Calculated properties

We ran HSE on tetragonal NaAlH4 (#88) and found that its calculated maximum bandgap in the neighbourhood of the Fermi energy is 5.804 eV and its calculated occupied-unoccupied gap is 5.804 eV.
We ran GGA-PBEsol on tetragonal SrNbIr (#129) and found that its frequency of the lowest Γ-point optical mode (negative values denote imaginary frequencies) is 77.97 cm⁻¹.
When a lithium-on-silicon substitution (LiSi) in tetragonal Ta2Si (#140) (1/8 substitution) is calculated with AM05 (remark: doubtful: it includes the strain energy of another functional's geometry), the ΔE_sub is 2.88 eV.
We ran r2SCAN+rVV10 on a ruthenium-on-iron substitution (RuFe) in monoclinic CuFeI4 (#5) (1/6 substitution) (remark: doubtful: a missing or small moment may come from starting with too little spin, or none) and found that its net μ_spin per cell is 4 μ_B.
We ran MGGAC on the (11-20) surface of hexagonal Hf2ZrNbN4 (#187) (film thickness 7.7 Å) and found that its vacuum work function is 4.19 eV.
When CdGeP2 chalcopyrite is calculated with HSE, the calculated maximum bandgap in the neighbourhood of the Fermi energy is 1.671 eV and the calculated occupied-unoccupied gap is 1.671 eV. Experiment gives CdGeP2 (I-42d) a band gap of 1.8 eV (chalcopyrite, 298 K).
When a neutral Ba vacancy (next to 1 Ag and 2 Rh) in Ba8Rh3Ag (R-3m) (24-atom cell, from the pure elements) is calculated with BEEF-vdW (remark: doubtful: it includes the strain energy of another functional's geometry), the E_form is 1.35 eV.
When monoclinic TiPd2Au4 (#12) is calculated with BLYP, the N(E) within ~0.2 eV of E_F is 0.506 states/eV per atom.